intermetallic VNi6Zn [#123]
functional: DFT (r2SCAN)
V-site Vzz: 0.73 ×10²¹ V/m²
EFG asymmetry parameter η at the V site: 0.00
magnitude of CQ(V): 0.914 MHz
highest nuclear quadrupole resonance frequency of vanadium: 0.196 MHz
Zn-site Vzz: 0.74 ×10²¹ V/m²
EFG asymmetry parameter η at the Zn site: 0.00